Computed values

isolated W adatom on Al(111) under 1.5% biaxial compressive strain / r2SCAN+rVV10 (remark: this method missed its lab check on metal adatoms; one such structure, met by chance) / E_ad from the free atom, after surface incorporation or rearrangement -7.187 eV